[rev-vdW-DF2] Ge4TeS3Se4 (P1): harmonic mean of the directional hole effective masses = 0.500 m₀
[PBEsol] In2Al3As5 (Cm): harmonic mean of the directional hole effective masses = 0.149 m₀, Hill shear modulus = 33.75 GPa, VRH-averaged elastic modulus E = 86.34 GPa, Poisson's ratio (Voigt–Reuss–Hill average) = 0.279, Vickers hardness (empirical model) = 5.096 GPa
[TM] BaAu2SiSe4 (I222): harmonic mean of the directional hole effective masses = 0.480 m₀
[LDA] NaAgZnSnS4 (I-4) (remark: doubtful): harmonic mean of the directional hole effective masses = 0.430 m₀
[r2SCAN] K2Cd2F2BrCl3 (Pm) (remark: doubtful): harmonic mean of the directional hole effective masses = 1.383 m₀
[GAM] LaAt3 (Cmcm), isolated sheet, 1 layer: harmonic mean of the directional hole effective masses = 0.363 m₀
[HISS+SOC] Cd2SnBr6 (C2/m) (remark: doubtful): harmonic mean of the directional hole effective masses = 1.369 m₀
[PBEsol+D3] Cd3HgZnS5 (R3m): harmonic mean of the directional hole effective masses = 0.272 m₀